Compound; Space group; System; Theory; Remark; Result
bare molybdenum(110); -; "reaction MoCp2H2 → MoH(C5H5)2* + H* (MoCp2H2 = bis(cyclopentadienyl)dihydridomolybdenum) at a full inhibitor layer of bis(dimethylamino)dimethylsilane (bound by SiMe2(NMe2)2 → SiC6H17N2* + ½ H2; 2.0 per nm²), less one molecule per cell,, 1.54 nm² surface unit cell"; r2SCAN+rVV10; -; transition-state Bader charge of the reacting H atom -0.46 e
gaseous IrCp(CO)(N2); -; name: carbonyl(cyclopentadienyl)(dinitrogen)iridium; ωB97M-V//ωB97X-D3(BJ); not checked against measurements; "ionisation energy (vertical) 7.18 eV; adiabatic IP 6.94 eV; AEA to a weakly bound anionic complex of fragments 0.32 eV; vertical detachment energy (VDE) of the anion as a loosely bound fragment complex 1.80 eV"
4H-SiC (space group P6₃mc) in which Sb replaces 2.08% of the Si atoms (1.0×10²¹ cm⁻³); -; periodically repeated neutral dopants, h site coordinated by 4 C, r2SCAN lattice constants of the pristine host, site symmetry 3m, no SOC; HSE06 on r2SCAN geometries; "not checked against measurements; another form is close in energy, and other methods may prefer it"; "shift of the valence band maximum on doping, referenced to the host atomic cores -0.041 eV; Bloch spectral weight of the VB edge 99 %; atom-projected weight of Sb at the valence band edge E_V 0.8 %; E_C(doped) − E_C(undoped) with the host cores aligned -0.093 eV; CBM spectral weight 99 %; Sb-projected weight of the conduction-band edge 7.2 %"
splitting of chemisorbed SiClF₃ into adsorbed SiClF₂ and a fluorine adatom on Si-terminated CoSi₂(111); -; -; optB88-vdW//rev-vdW-DF2; not checked against measurements; reaction energy E_rxn, non-interacting separate adsorbates -0.41 eV
conversion of adsorbed C₂H₄ and adsorbed oxygen into adsorbed CH₂CH and adsorbed OH on Ni(111); -; -; rev-vdW-DF2; not checked against measurements; reaction energy E_rxn, non-interacting separate adsorbates 0.24 eV
homolytic cleavage of the C–F bond in gaseous CF; -; -; PBE0-D3(BJ)//ωB97X-D3(BJ); not checked against measurements; bond dissociation energy at 0 K 5.75 eV
gaseous Rh(NH2)(OAc)2⁻; -; rearranged, anion of: bis(acetato)(amido)rhodium; ωB97M-V//ωB97X-D3(BJ); -; ground-state 2S + 1 value 2
F/Cu(110) with 16.7 F atoms nm⁻² adsorbed on the originally clean surface; -; surface unit cell of 0.72 nm²; r2SCAN+rVV10; "a rebuilt layer, which a real surface needn't reach; from a provisional projection"; "average back-bond ICOHP to Cu before surface modification (bonds that stay intact, surface Cu that receives 1 added F) -0.83 eV; mean ICOHP per intact Cu–Cu back bond in the modified surface, surface Cu carrying 1 added F -0.84 eV"
splitting of chemisorbed RuF₄ into adsorbed RuF₃ and a fluorine adatom on Al-terminated RuAl(100); -; -; r2SCAN+rVV10//rev-vdW-DF2; "the same calculation in rev-vdW-DF2 missed its lab check; further bonds break past the saddle"; forward barrier E_a,fwd, referenced to the adsorbed reactant 0.75 eV
ScAl₃; Pm3̄m; free-standing 0.72 nm thick (110) film, 5 atomic planes, Al termination on each side, ordered Cl adsorption on the top surface at 4.2 atoms nm⁻², [11̄0] transport at 300 K; r2SCAN; not checked against measurements; "ballistic Landauer conductance per width 4.58 G₀/nm; ballistic conductance per unit area 0.492 ×10¹⁵ S/m²; per-area ballistic conductance ratio (G/A)/(G/A)_bulk 0.860; conductivity relative to bulk at the same constant relaxation time 0.578; ballistic conductance ratio G/G_clean (same crystallographic direction) 0.754"
AlN; P6₃mc; ordered alloy with B on 1 of 2 Al sites, wurtzite phase, neutral AlBN₂ cell with P3m1 symmetry, B ordered in complete (0001) layers, under uniaxial tensile stress along [0001]; HSE06 on r2SCAN geometries; on a coarse k-mesh that may miss the band edges; band gap at the r2SCAN peak stress (highest occupied to lowest unoccupied level, zero if the solute adds carriers) 3.58 eV
atomic H coadsorbed with 23.3 preadsorbed B atoms per nm² on Ir(111); -; 1.03 nm² surface supercell; rev-vdW-DF2; "this method missed its lab check on clean surfaces; the search may have missed a lower arrangement of the layer"; "formation energy E_f with respect to gaseous H₂ -0.75 eV; ΔE_ads relative to the clean surface (positive = weaker adsorption) -0.25 eV"
β-Ga2O3; C2/m; N on O's site next to N on O's site, charge +1, spin 1/2, on the O site with 3 Ga at a mean 1.87 Å and the O site with 3 Ga at a mean 1.87 Å, about C2h symmetry, nucleus: Ga with 5 O at 1.90 to 2.08 Å and 1 N at 2.30 Å, 2.3 Å from the atom with the most spin, mean of 2 alike; DD-PBE0 on HSE06 geometries; "this charge is never the stable one; the isotropic part lacks core polarization"; "⁶⁹Ga isotropic hyperfine coupling 66.2 MHz; ⁶⁹Ga anisotropic hyperfine parameter b (A∥ = a + 2b) 11.1 MHz"
reaction SiH₃CH₃(a) → SiH₂CH₃(a) + H(a) on RhSi(011) in the MnP structure with Si termination (axes b < a < c); -; -; rev-vdW-DF2; this method missed its lab check; "forward barrier E_a,fwd, referenced to the adsorbed reactant 0.05 eV; TS energy vs. gas-phase reactant -0.44 eV"
H at the (101̄3)[12̄10] symmetric tilt grain boundary in hcp Ru; -; interstitial site, solute coverage 2.25 atoms/nm²; r2SCAN + Landauer transport; "this method missed its lab check on pure metals' clean boundaries; may not be converged"; "impurity-induced excess boundary resistance (resistance × area) 0.012 fΩ m²; ASR (area-specific resistance) 0.330 fΩ m²; average probability of electron reflection 36.7 %; ballistic Landauer conductance per unit area 1.112 ×10¹⁵ S/m²"
an O vacancy holding one H in amorphous In-Sn-Zn oxide (In:Sn:Zn = 3:1:2); -; charge -1, with H bonded to Zn at 1.59 Å, In at 2.04 Å, and 2.50 Å from the nearest O; r2SCAN; "a learned potential made the glass; this method's wavenumbers just missed their lab check"; "frequency of the highest harmonic H mode 1562 cm⁻¹; Bader charge of H -0.42 e"
chromium-doped ZrO₂ in the polar Pca2_1 phase, Cr on 6.25% of cation sites with compensating V_O on 1.56% of O sites; -; unstressed, one Zr₃₀Cr₂O₆₃ special quasi-random structure, single-domain, long axis labelled 1, positive 3 along the polarization relative to the fluorite parent phase; r2SCAN+rVV10; -; "clamped-ion e33 0.63 C/m²; relaxed-ion minus clamped-ion piezoelectric constant e33 -2.33 C/m²; clamped-ion elastic stiffness constant c33 420 GPa"
reaction Rh(CO)* → Rh* + CO* on Rh(111) precovered with 9.9 AlCl per nm²; -; 1.01 nm² surface supercell; optB88-vdW//rev-vdW-DF2; "the same calculation in rev-vdW-DF2 missed its lab check on clean surfaces' barriers; the surface itself rearranges; the layer rearranges into a higher form than its reference, and a lower one may exist"; forward barrier E_a,fwd, referenced to the adsorbed reactant 1.38 eV
InGaZnO₄ (amorphous, low density, 5.53 g/cm³); -; "O atom (neighbours Ga at 1.85 Å (which has 4 O), Zn at 2.06 Å (5 O), In at 2.18 Å (5 O); 1.74 Å from the defect) at an O vacancy (charge +2; the missing O was bonded to 2 In and 2 Zn; nearest metals In at 2.0 Å, Zn at 2.5 Å, In at 2.6 Å, Zn at 3.1 Å and Zn at 3.3 Å)"; r2SCAN; "not checked against measurements; a learned potential made the glass; includes a lasting rearrangement of the glass; without the cell's charged background, about 0.2 eV higher per unit of positive charge; with the core hole its sign may differ"; "ΔE_B(O 1s, initial state) with respect to the pristine-film O average 0.34 eV; ΔE_B(O 1s, initial state) with respect to the same site in the defect-free cell 0.69 eV"
the gas-phase reaction RuO4 + SiH3NHSiH3 → RuO3(N(SiH3)2)(OH); -; "second reactant: a molecular model of an imide bridge; surface modeled: silicon nitride"; PBE0-D3(BJ)//ωB97X-D3(BJ); "not checked against measurements; spin-contaminated; part of the path wasn't followed, so the barrier may be higher"; singlet TS enthalpy relative to isolated reactants (T = 298 K) 118.8 kJ mol⁻¹
Al3Ti; I4/mmm; 0.2 at.% excess Ti, D022 structure; RPBE + dilute-defect thermodynamics; the same calculation in r2SCAN missed its lab check on diffusion in compounds; "effective diffusion activation energy, Al vacancy mechanism, c direction, 300 °C, including vacancy formation and migration 2.95 eV; apparent c-axis diffusion activation energy at 300 °C, Al antisite–vacancy complex mechanism, formation plus migration 8.57 eV; apparent c-axis diffusion activation energy at 300 °C, Ti antisite–vacancy complex mechanism, formation plus migration 3.22 eV; E_a,eff for Al_i-mediated diffusion along [001] at 300 °C (formation + migration) 3.88 eV; E_a,eff for Ti_i-mediated diffusion along [001] at 300 °C (formation + migration) 4.23 eV"
α-cristobalite SiO₂ (101) with silanol number α_OH = 4.9 nm⁻² (single silanols); -; "C atom (in C6H18HfN3; bonded to 3 H and C; one of 2 alike) of the adsorbed product of the step O-Hf(NEtMe)3* + NH3 → O-Hf(NH2)(NEtMe)2* + HNEtMe (earlier: Hf(NEtMe)4 binds at O-H and loses NEtMe as HNEtMe), at a coverage of 0.61/nm²"; PBEsol ΔSCF on r2SCAN+rVV10 geometries; "its lab check passed, but had no case like this; the product may have lower forms"; C 1s binding energy (referenced to the vacuum level of the adsorbate-free surface, calibrated to one measured line) 289.76 eV
amorphous In-Ga-O with In:Ga = 1:1; -; "O atom (bonded to 3 In; 2.88 Å from the defect) at an O vacancy (charge 0; the missing O was bonded to 4 In; nearest metals In at 1.7 Å, In at 2.1 Å, In at 2.5 Å, In at 2.6 Å and Ga at 3.8 Å)"; LAK on r2SCAN geometries; "such values missed their lab check; a learned potential made the glass; includes a lasting rearrangement of the glass"; ¹⁷O C_Q 3.78 MHz
amorphous 3:1:2 indium-gallium-zinc oxide; -; 36 In atoms, undefected host, quenched structure no. 5; r2SCAN; "not checked against measurements; a learned potential made the glass"; "initial-state In 1s XPS shift (std. dev. over atoms) 0.24 eV; minimum initial-state ΔBE(In 1s) referenced to the average BE -0.66 eV; largest upward shift of the In 1s core-level binding energy from its site-averaged value (initial-state model) 0.41 eV"